Q: What does r2SCAN+rVV10//rev-vdW-DF2 give for dissociation of Al(Me-amd)(CH$_3$)$_2$* into Al(CH$_3$)$_2$* and Me-amd* on Co(0001) (Me-amd: N,N'-dimethylacetamidinate) (remark: this method puts whole depositions too far uphill)?
A: The reaction energy (each species adsorbed separately) is 0.24 eV.

Task: estimate the ωB97M-V//r2SCAN+rVV10 result for the reaction Hf* + 4 F* + 3 CH3OH(g) → Hf vacancy + HfF(OCH3)3(g) + 3 HF(g) at a top Hf atom (originally bonded to 6 F) on amorphous HfF$_4$ (1.39 nm² cell) (remark: r2SCAN+rVV10 missed its lab check on which materials etch; one site of one small amorphous model).
Answer: overall reaction energy per atom removed 4.29 eV

Q: What does BEEF-vdW on rev-vdW-DF2 geometries give for an ordered monolayer of the sulfonic acid C8H18O3S (R-SO3H → RSO3* + H*, R = octyl, H* on a surface anion) on pristine (110) surface of rutile TiO$_2$ (3.49 molecules per nm², 2 per cell) (remark: this kind of calculation missed its lab check; sensitive to the slab's thickness; such changes were mostly too negative)?
A: The change in work function on coating (the step in the vacuum level, with no band bending) is -0.48 eV.

Q: What does TASK give for In substituting for Hf near the a-HfO$_2$/a-InGaZn$_4$O$_7$ interface (2.6 Å into the amorphous HfO2 from interface 1, at a site bonded to 7 O) (remark: one site in one model; a metastable level in HSE06; involves a charge at which the stack's own anions bond to each other; the same calculation in HSE06 missed its lab check)?
A: The transition level above valence band of amorphous InGaZn4O7 (+1/0) is 0.58 eV.